Computed values

## Zr12Si8SeS3 [P-1]
DFT-LDA results
bulk modulus: 151 GPa

## Sr4Sb6O19 [I41/amd]
r2SCAN meta-GGA results
bulk modulus: 135 GPa

## Zn8Pd24RhLu6Ba6 [Pm-3m]
r2SCAN meta-GGA results
bulk modulus: 84 GPa

## Bi2Ag37 [P-3]
r2SCAN meta-GGA results
bulk modulus: 90 GPa